Task: estimate the DFT-LDA result for neutral Al$_{\mathrm{Sn}}$ in SnAlPt$_5$ (P4/mmm, #123) (28-atom supercell).
Answer: density of states within about 0.4 eV of the Fermi energy 0.529 states/eV per atom

Task: estimate the OFR2 result for Se substituting for S (3-fold site) in LaCr6S8 (R-3) (1 in 16).
Answer: density of states within about 0.4 eV of the Fermi energy 0.434 states/eV per atom

Q: What does hybrid DFT (HSE06) give for Sc$_{10}$Ge$_3$Te$_3$ (P31m, #157)?
A: The density of states within about 0.4 eV of the Fermi energy is 0.597 states/eV per atom.

Task: estimate the DFT (PBEsol) result for neutral Ca$_{\mathrm{Mg}}$ in Mg$_3$Ca$_4$ (R-3, #148) (28-atom supercell).
Answer: density of states within about 0.4 eV of the Fermi energy 0.941 states/eV per atom

Task: estimate the HSE06+D3(BJ) result for La$_{\mathrm{Ta}}$ (site 2 of 3) in tantalum diselenide (P-6m2, #187) (1 of 16 replaced) (remark: doubtful: the cells may differ in a second way, such as a distortion that only some of them made, so their differences needn't come from the stated change).
Answer: density of states within about 0.4 eV of the Fermi energy 0.372 states/eV per atom

Q: What does optB88-vdW give for Au$_{\mathrm{Pt}}$ (next to 3 Al and 5 Ru) in Al$_4$NiPt$_4$Ru$_3$ (Cm, #8) (1 of 12 replaced)?
A: The density of states within about 0.4 eV of the Fermi energy is 0.727 states/eV per atom.

Q: What does hybrid DFT (HSE06) give for La$_{\mathrm{Ba}}$ (6-fold site) in barium chromate(V) (R-3m, #166) (1 of 6 replaced) (remark: doubtful: the cells may differ in a second way, such as a distortion that only some of them made, so their differences needn't come from the stated change)?
A: The density of states within about 0.4 eV of the Fermi energy is 0.094 states/eV per atom.

Task: estimate the DFT (PBEsol) result for Th3P4-type Pa$_3$As$_4$.
Answer: density of states within about 0.4 eV of the Fermi energy 1.611 states/eV per atom

Task: estimate the hybrid DFT (HSE06) result for neutral Zr$_{\mathrm{In}}$ (12-fold site) in In$_5$IrZr (P4/mmm, #123) (28-atom supercell).
Answer: density of states within about 0.4 eV of the Fermi energy 0.359 states/eV per atom

Task: estimate the hybrid DFT (HSE06) result for neutral V$_{\mathrm{Zn}}$ (site 1 of 3) in Zn$_4$Au$_3$RhLa$_2$ (P-4m2, #115) (30-atom supercell).
Answer: density of states within about 0.4 eV of the Fermi energy 0.479 states/eV per atom

Task: estimate the DFT (r2SCAN) result for D011 nickel trialuminide.
Answer: density of states within about 0.4 eV of the Fermi energy 0.267 states/eV per atom

Task: estimate the DFT-LDA result for Al$_4$CuAg$_2$Ir (P3m1, #156).
Answer: density of states within about 0.4 eV of the Fermi energy 0.246 states/eV per atom

Task: estimate the DFT (PBEsol) result for CoPd7 (Fm-3m).
Answer: density of states within about 0.4 eV of the Fermi energy 1.456 states/eV per atom, degree of spin polarisation around E$_F$ -40.28 % and largest single-site spin moment (m$_{max}$) 2.194 Bohr magnetons

Task: estimate the DFT (r2SCAN) result for TaTiHf$_2$N (P4/mmm, #123).
Answer: density of states within about 0.4 eV of the Fermi energy 0.649 states/eV per atom

Task: estimate the optB88-vdW result for Si$_{\mathrm{As}}$ in PtLuAs (P6$_3$/mmc, #194) (25% Si substitution).
Answer: density of states within about 0.4 eV of the Fermi energy 0.382 states/eV per atom

Task: estimate the DFT (r2SCAN) result for HgCs (P-1, #2).
Answer: density of states within about 0.4 eV of the Fermi energy 0.710 states/eV per atom